Calculated properties

[r²SCAN+rVV10] Fm-3m TiN(100) on P2/c ZnWO4(010): minimum interfacial distance = 2.19 Å, interface dipole Δ = -1.14 eV
[r²SCAN+rVV10] rhombohedral LaAlO3(01-12) with an orthorhombic SrRuO3(010) overlayer: minimum interfacial distance = 1.89 Å